* ScCoIr2B2 (Cccm), +2% biaxial strain in the (010) plane, other dimensions held: r2SCAN meta-GGA electronic density of states near the Fermi level (within about 0.4 eV) 0.427 states/eV per atom, strain energy 17.00 meV/atom, mean in-plane stress σ∥ (positive = tensile) 10.78 GPa
* orthorhombic LaAu₂ZnSn (F222): r2SCAN meta-GGA electronic density of states near the Fermi level (within about 0.4 eV) 0.481 states/eV per atom, highest Γ-point phonon frequency of the simulation cell 178.3 cm^-1
* Ga2InNSb2 (Cm): vdW-DF3-opt2 electronic density of states near the Fermi level (within about 0.4 eV) 0.100 states/eV per atom
* monoclinic AlNb₂W₃ (P2/m): SG4 electronic density of states near the Fermi level (within about 0.4 eV) 0.707 states/eV per atom
* trigonal ordered TiS₁.₅Se₀.₅ (P3̄m1): vdW-DF3-opt2 electronic density of states near the Fermi level (within about 0.4 eV) 0.276 states/eV per atom
* tetragonal Y₃ZnAlIn (I4/mmm): WC electronic density of states near the Fermi level (within about 0.4 eV) 0.610 states/eV per atom
* TaAg (C2/m): r2SCAN meta-GGA electronic density of states near the Fermi level (within about 0.4 eV) 0.850 states/eV per atom, highest Γ-point phonon frequency of the simulation cell 180.5 cm^-1
* cubic TiSeTe (F4̄3m), in the unit cell of HfSeTe: TASK electronic density of states near the Fermi level (within about 0.4 eV) 0.335 states/eV per atom
* orthorhombic Ba₂MnCo₃Sb₄ (C222): SCAN+rVV10 electronic density of states near the Fermi level (within about 0.4 eV) 0.561 states/eV per atom, near-EF spin polarization -15.41 %, maximum local spin moment 3.746 μ_B
* cubic Nb₆RhAu (Pm3̄): HSE06 hybrid DFT electronic density of states near the Fermi level (within about 0.4 eV) 0.719 states/eV per atom
* orthorhombic Mg₃Ni₄Pd₂Sb₃ (Imm2): optB86b-vdW electronic density of states near the Fermi level (within about 0.4 eV) 0.446 states/eV per atom
* orthorhombic Ga₃AlN₂Sb₂ (Cmm2): revTPSS electronic density of states near the Fermi level (within about 0.4 eV) 0.263 states/eV per atom
* tetragonal Ni₃Ga₂In (P4/mmm): mBEEF electronic density of states near the Fermi level (within about 0.4 eV) 0.405 states/eV per atom
* W3VSi2C6 (P3m1), at 5 GPa: r2SCAN meta-GGA electronic density of states near the Fermi level (within about 0.4 eV) 0.462 states/eV per atom
* hexagonal VS₂ (P6₃/mmc): revTPSS electronic density of states near the Fermi level (within about 0.4 eV) 0.490 states/eV per atom, near-EF spin polarization -9.08 %, maximum local spin moment 0.763 μ_B
* trigonal Au₄Ge₄BiSb₃ (P3m1): TPSS electronic density of states near the Fermi level (within about 0.4 eV) 0.459 states/eV per atom
* hexagonal HfB₂: OFR2 electronic density of states near the Fermi level (within about 0.4 eV) 0.095 states/eV per atom
* rhombohedral Ni₂PdCu₃P₆ (R3̄): DFT-LDA electronic density of states near the Fermi level (within about 0.4 eV) 0.380 states/eV per atom
* cubic Fe₃RuSi₄ (Im3̄m): r2SCAN meta-GGA (remark: doubtful: the average over energy may be far from the value at the Fermi level itself, and can even change the other way) electronic density of states near the Fermi level (within about 0.4 eV) 0.317 states/eV per atom
* monoclinic Pb₉Te₂Se (C2/m): r²SCAN+SOC electronic density of states near the Fermi level (within about 0.4 eV) 0.483 states/eV per atom
* rhombohedral SrAuO₂ (R3̄m): DFT (PBEsol) electronic density of states near the Fermi level (within about 0.4 eV) 1.103 states/eV per atom, highest Γ-point phonon frequency of the simulation cell 679.2 cm^-1
* Si5GeP8 (R-3m): r2SCAN meta-GGA electronic density of states near the Fermi level (within about 0.4 eV) 0.333 states/eV per atom, highest Γ-point phonon frequency of the simulation cell 446.2 cm^-1, enthalpy of mixing ΔH_mix from the Fd3̄m end members Ge₃P₄ and Si₃P₄ 15.61 meV/atom
* cubic PtCu₃ (Pm3̄m): DFT (PBEsol) electronic density of states near the Fermi level (within about 0.4 eV) 0.486 states/eV per atom, highest Γ-point phonon frequency of the simulation cell 254.9 cm^-1
* monoclinic Ti₃VMo₂Ru₂N₄ (C2): TPSS electronic density of states near the Fermi level (within about 0.4 eV) 0.640 states/eV per atom
* NbV3Au3 (P6mm): DFT (PBEsol) (remark: not the ground state; doubtful) electronic density of states near the Fermi level (within about 0.4 eV) 1.268 states/eV per atom, highest Γ-point phonon frequency of the simulation cell 284.8 cm^-1
* orthorhombic HfZrTi₂Nb₂N₆ (Amm2): HSE12s electronic density of states near the Fermi level (within about 0.4 eV) 0.329 states/eV per atom
* YFe2Al2C (P4/mmm): AM05 electronic density of states near the Fermi level (within about 0.4 eV) 0.565 states/eV per atom
* WCr2O8 (P-3m1): HSE06 hybrid DFT electronic density of states near the Fermi level (within about 0.4 eV) 0.235 states/eV per atom
* Nb4Si3GeSe4 (I-42m): rVV10 electronic density of states near the Fermi level (within about 0.4 eV) 0.470 states/eV per atom, GH 36.18 GPa, Young's modulus E in the Hill approximation 90.98 GPa, highest Γ-point phonon frequency of the simulation cell 450.4 cm^-1, isotropic Poisson ratio (VRH) 0.257
* hexagonal MoSi₂C₃ (P6₃mc): DFT-LDA electronic density of states near the Fermi level (within about 0.4 eV) 0.299 states/eV per atom
* monoclinic Ag₁₀InSn (C2/m), +1.5% equibiaxial strain in (001): r2SCAN meta-GGA (remark: doubtful) electronic density of states near the Fermi level (within about 0.4 eV) 0.255 states/eV per atom, strain energy 0.625 meV/atom
* rhombohedral VRh₃ (R3̄m): HSE06 hybrid DFT electronic density of states near the Fermi level (within about 0.4 eV) 0.431 states/eV per atom